Formula & Case & Theory & Remark & Squared thickness-mode coupling factor k_t² [%] \\
\hline
wurtzite Al0.75Sc0.25N with Zr on 6.25% of the cation sites and compensating vacancies on 2.08% of the cation sites & (0001) film at 0% biaxial strain, one quasi-random Al32Sc12Zr3N48 cell & PBEsol & the same calculation in r2SCAN+rVV10 missed its lab check & 23.3 \\
Si-doped wurtzite Al$_{0.75}$Sc$_{0.25}$N with Si on 6.25% of cation sites and charge-compensating vacancies on 2.08% of cation sites & (0001) layer biaxially strained by -1%, one Al$_{32}$Sc$_{12}$Si$_{3}$N$_{48}$ quasirandom cell, no configurational averaging & PBEsol & the same calculation in r2SCAN+rVV10 missed its lab check & 13.5 \\